Computed values

| Crystal | Case | Theory | Remark | Result |
|---|---|---|---|---|
| clean platinum (111) surface | reaction Hf(NMe2)4 → C8H23HfN4* + H* (by C-H scission; Hf(NMe2)4 = tetrakis(dimethylamido)hafnium) at a full inhibitor layer of acetic acid (bound by AcOH → C2H3O2* + ½ H2; 7.2 per nm²), less one molecule per cell,, 1.67 nm² supercell, gas pressure 10 Pa | transition-state theory on optB88-vdW//r2SCAN+rVV10 | not checked against measurements; from a constrained structure, not a true saddle; with estimated vibrations | Arrhenius activation energy of the reaction from the adsorbed state (250 °C) 1.60 eV; log10 of the rate constant of the reaction from the adsorbed state in s⁻¹ (250 °C) -2.3; log10 of the reaction probability per collision (250 °C) -10.3 |
| clean TiN(100) surface | reaction [C5HF6O2]* + Mo(CO)6 → [C5HF6O2]Mo(CO)5* + CO at a full inhibitor layer of hexafluoroacetylacetone (enol) (bound by Hhfac → C5HO2F6* + ½ H2; 2.8 per nm²), 1.78 nm² supercell, gas pressure 10 Pa | transition-state theory on rev-vdW-DF2//r2SCAN+rVV10 | not checked against measurements; from a constrained structure, not a true saddle; its electronic state is in doubt; with estimated vibrations | Arrhenius activation energy of the reaction from the adsorbed state (250 °C) 5.22 eV; log10 of the rate constant of the reaction from the adsorbed state in s⁻¹ (250 °C) -39.7 |
| amorphous SiO2 surface with an OH density of 4.1 nm⁻² | reaction AlH3(NMe3) → AlH3* + NMe3 (AlH3(NMe3) = trihydrido(trimethylamine)aluminium) at a full inhibitor layer of (dimethylamino)trimethylsilane (bound by SiMe3(NMe2) + H* → SiC3H9* + C2H7N; 2.8 per nm²), 1.45 nm² supercell, gas pressure 10 Pa | transition-state theory on ωB97M-V//r2SCAN+rVV10 | not checked against measurements; from a constrained structure, not a true saddle; one patch of a glass that a learned potential made; the products lie above the transition state; the slab has a lower form; with estimated vibrations | Arrhenius activation energy of the reaction from the adsorbed state (250 °C) 0.48 eV; log10 of the rate constant of the reaction from the adsorbed state in s⁻¹ (250 °C) 8.1; log10 of the reaction probability per collision (250 °C) -5.7 |
| clean tungsten (110) surface | reaction Hf(MeCp)2Me2 → C14H19Hf* + H* (by C-H scission; Hf(MeCp)2Me2 = dimethylbis(methylcyclopentadienyl)hafnium) at a full inhibitor layer of acetic acid (bound by AcOH → C2H3O2* + ½ H2; 7.4 per nm²), 1.48 nm² supercell, gas pressure 10 Pa | transition-state theory on rev-vdW-DF2//r2SCAN+rVV10 | not checked against measurements; from a constrained structure, not a true saddle; its electronic state is in doubt; the inhibitors move aside, over an unknown barrier; with estimated vibrations | Arrhenius activation energy of the reaction from the adsorbed state (250 °C) 4.66 eV; log10 of the rate constant of the reaction from the adsorbed state in s⁻¹ (250 °C) -33.6 |
| amorphous HfO2 with 6.7 OH per nm² | reaction O-H* + ZnEt2 → O-ZnEt* + C2H6 (ZnEt2 = diethylzinc) at a full inhibitor layer of butanethiol (bound by BuSH + OH* → C4H9S* + H2O; 3.3 per nm²), less one molecule per cell,, 1.19 nm² cell, gas at 10 Pa | transition-state theory on r2SCAN+rVV10 | not checked against measurements; one patch of a glass that a learned potential made; with estimated vibrations | Arrhenius activation energy of the reaction from the adsorbed state (250 °C) 0.46 eV; log10 of the prefactor of the reaction from the adsorbed state in s⁻¹ (250 °C) 12.1; log10 of the rate constant of the reaction from the adsorbed state in s⁻¹ (250 °C) 7.7; log10 of the reverse rate constant in s⁻¹ (250 °C) -4.5; Arrhenius activation energy of desorption of the gaseous product (250 °C) 0.28 eV; log10 of the prefactor of desorption of the gaseous product in s⁻¹ (250 °C) 14.6 |
| clean ruthenium (0001) surface | reaction Si(OH)(OtBu)3 → C12H27O4Si* + H* (by O-H scission; Si(OH)(OtBu)3 = tris(tert-butoxy)(hydroxy)silane) at a full inhibitor layer of butanethiol (bound by BuSH → C4H9S* + ½ H2; 5.7 per nm²), less one molecule per cell,, 1.57 nm² supercell, gas pressure 10 Pa | transition-state theory on r2SCAN+rVV10 | not checked against measurements; a structure isn't fully relaxed; a surface atom is drawn up, over an unknown barrier; from a constrained structure, not a true saddle; the inhibitors move aside, over an unknown barrier; with estimated vibrations | Arrhenius activation energy of the reaction from the adsorbed state (250 °C) 5.97 eV; log10 of the prefactor of the reaction from the adsorbed state in s⁻¹ (250 °C) 13.5; log10 of the rate constant of the reaction from the adsorbed state in s⁻¹ (250 °C) -44.1; log10 of the reaction probability per collision (250 °C) -57.8 |
| clean copper (111) surface | reaction [C4H7O2]* + Hf(NMe2)4 → NMe2* + [C4H7O2]Hf(NMe2)3* (Hf(NMe2)4 = tetrakis(dimethylamido)hafnium) at a full inhibitor layer of butanoic acid (bound by nPrCOOH → C4H7O2* + ½ H2; 6.1 per nm²), 1.48 nm² supercell, gas pressure 10 Pa | transition-state theory on rev-vdW-DF2//r2SCAN+rVV10 | not checked against measurements; a surface atom is drawn up, over an unknown barrier; from a constrained structure, not a true saddle; with estimated vibrations | Arrhenius activation energy of the reaction from the adsorbed state (250 °C) 3.79 eV; log10 of the rate constant of the reaction from the adsorbed state in s⁻¹ (250 °C) -26.6; log10 of the reaction probability per collision (250 °C) -41.9 |
| amorphous Al2O3 surface with an OH density of 7.2 nm⁻² | reaction O-H* + InMe3 → O-InMe2* + CH4 (InMe3 = trimethylindium) at a full inhibitor layer of (dimethylamino)trimethylsilane (bound by SiMe3(NMe2) + H* → SiC3H9* + C2H7N; 2.7 per nm²), 1.11 nm² supercell, gas pressure 10 Pa | transition-state theory on optB88-vdW//r2SCAN+rVV10 | not checked against measurements; from a constrained structure, not a true saddle; one patch of a glass that a learned potential made; the slab has a lower form; with estimated vibrations | Arrhenius activation energy of the reaction from the adsorbed state (250 °C) 1.05 eV; log10 of the rate constant of the reaction from the adsorbed state in s⁻¹ (250 °C) 1.3; log10 of the reverse rate constant in s⁻¹ (250 °C) -10.1; log10 of the reaction probability per collision (250 °C) -8.2 |
| native cobalt oxide, modelled as wurtzite CoO(0001) with 5.7 bridging OH/nm² | reaction MoCl5 → MoCl4* + Cl* at a full inhibitor layer of butylphosphonic acid (bound by BuPO3H2 → PC4H10O3* + H*; 2.8 per nm²), less one molecule per cell,, 1.40 nm² supercell, gas pressure 10 Pa | transition-state theory on r2SCAN+rVV10 | not checked against measurements; from a constrained structure, not a true saddle; its electronic state is in doubt; with estimated vibrations | Arrhenius activation energy of the reaction from the adsorbed state (400 °C) 0.17 eV; log10 of the prefactor of the reaction from the adsorbed state in s⁻¹ (400 °C) 13.2; log10 of the rate constant of the reaction from the adsorbed state in s⁻¹ (400 °C) 11.9; log10 of the forward rate per site in s⁻¹, ignoring the reverse reaction (400 °C) 4.1 |
| bare cubic TaN(100), distorted | reaction Hf(OiPr)4 → C12H27HfO4* + H* (by C-H scission, on the surface's metal atoms; Hf(OiPr)4 = tetraisopropoxohafnium), 1.54 nm² cell, gas at 10 Pa | transition-state theory on optB88-vdW//r2SCAN+rVV10 | r2SCAN+rVV10 missed its lab check on sticking probabilities; a structure isn't fully relaxed; its electronic state is in doubt; the ideal slab's distortion is peculiar to this cell | Arrhenius activation energy of the reaction from the adsorbed state (250 °C) 1.07 eV; log10 of the rate constant of the reaction from the adsorbed state in s⁻¹ (250 °C) 2.2; log10 of the reverse rate constant in s⁻¹ (250 °C) -3.4; log10 of the reaction probability per collision (250 °C) 0.0 |